Computed values

crystal & space group & system & method & remark & ΔEf [eV] \\
\hline
Ta6GaPb & Pm-3 & neutral Pb vacancy, 32-atom cell, from the pure elements & PBE & doubtful & 2.16 \\
W2MoSi6 & Fmmm, #69 & neutral Si vacancy (next to 1 Mo, 5 Si and 4 W), 27-atom simulation cell, with respect to the elemental phases & PBEsol & - & 3.08 \\
Li2TaNbO6 & R3 & neutral Li vacancy (site 1 of 2), 40-atom cell, from the pure elements & PBE & doubtful: it includes the strain energy of another functional's geometry & 5.07 \\
ordered NbS0.5Se1.5 & P-6m2, #187 & neutral antisite S on the Se sublattice (site 1 of 3), 36-atom simulation cell, with respect to the elemental phases & optB88-vdW & doubtful: it includes the strain energy of another functional's geometry & -0.69 \\
NbSi2 & P3_212, #153 & neutral Nb vacancy, Nb-rich environment, 27 atoms per supercell & MACE-MPA-0 (machine-learned potential) & - & 3.55 \\
TiTaNbAl9 & Fmm2, #42 & neutral Al vacancy (next to 8 Al, 2 Ta and 2 Ti), 36-atom simulation cell, with respect to the elemental phases & PET-OMAD-S (machine-learned potential) & - & 2.26 \\
In2AlP2Sb & Imm2, #44 & neutral P vacancy (next to 2 Al and 2 In), 30-atom simulation cell, with respect to the elemental phases & PBEsol & - & 2.89 \\
ordered Ge0.375Si0.625 & P3m1, #156 & neutral Ge vacancy (site 1 of 3), Si-rich environment, 32 atoms per supercell & PBEsol & doubtful: it includes the strain energy of another functional's geometry & 2.61 \\
ordered Ge0.25Si0.75O2 & C2, #5 & neutral Si vacancy (site 2 of 2), 24-atom simulation cell, with respect to the elemental phases & PBEsol & - & 15.63 \\
hexagonal WC & - & neutral B interstitial, (0001) biaxial strain ε = -1.5%, 36-atom cell, relative to the pure elements & PBEsol & - & 1.48 \\
ordered SnS1.75Te0.25 & R3m, #160 & neutral antisite S on the Sn sublattice (next to 5 S and 1 Te), 24-atom simulation cell, with respect to the elemental phases & SevenNet-0 (machine-learned potential) & - & 2.13 \\
Pd3Cu & I4/mmm & neutral Pd vacancy (site 1 of 2), 32-atom cell, Cu-rich & r2SCAN & doubtful: it includes the strain energy of another functional's geometry & 1.06 \\
ZrTiNbN3 & I4mm, #107 & neutral N vacancy (next to 4 Nb, 1 Ti and 1 Zr), (001) biaxial strain ε = -1%, 30-atom cell, relative to the pure elements & PET-MAD-S 1.6 (machine-learned potential) & - & 1.41 \\
CuInSe2 & P-4m2, #115 & neutral interstitial Cu, 32-atom simulation cell, with respect to the elemental phases & PBE & - & 1.62 \\
ordered In0.25Ga0.75S & P3m1, #156 & neutral S vacancy (site 2 of 4), 32-atom simulation cell, with respect to the elemental phases & r2SCAN+D3(BJ) & - & 3.61 \\
TaWS3Te & P3m1 & neutral W interstitial, 24-atom cell, from the pure elements & PBE & doubtful: it includes the strain energy of another functional's geometry & 1.06 \\